{"compound": "LaHfO2N", "space_group": "#24", "method": "r2SCAN meta-GGA", "DOS effective mass md* of the conduction band [mₑ]": 0.86, "conduction-band effective DOS at 300 K [cm^-3]": 2e+19, "E_CB2 − E_CB1 [eV]": 0.43, "effective mass (holes) [mₑ]": 1.3, "DOS effective mass m*_DOS (holes) [mₑ]": 1.7, "VB effective density of states at 300 K [cm^-3]": 5.4e+19}
{"compound": "C13H16O4", "space_group": "P-1", "method": "r²SCAN+rVV10", "electron band mass [mₑ]": 14.00}